compound	system	theory	remark	O 1s BE shift (initial state only) vs. mean O BE of the defect-free film [eV]	defect-induced initial-state shift in the O 1s binding energy of the same atom [eV]
a-InGaZnO4 (cooling rate 270 K/ps)	O atom (bonded to 1 In, 2 Ga and 1 Zn; 2.87 Å from the defect) at an O vacancy holding two H (charge +2; as one H on metal and a hydroxyl; the missing O was bonded to 1 In, 1 Ga and 2 Zn; nearest metals Ga at 1.8 Å, In at 2.1 Å, Zn at 2.4 Å, Zn at 2.5 Å and In at 3.5 Å)	r2SCAN	not checked against measurements; a learned potential made the glass; without the cell's charged background, about 0.2 eV higher per unit of positive charge; with the core hole its sign may differ	0.82	0.10